GGA-PBEsol run on LaInHgS3 (Cmcm) finished: mean atomic volume = 27 Å³/atom
r2SCAN+rVV10 run on tetragonal Ta-W-Mn compound Ta₅WMn₄ (P4/mmm), at 6 GPa finished: mean atomic volume = 14 Å³/atom